## O3-NaScO2 (space group R-3m)
PBE0 results
band gap by PBE0: 6.58 eV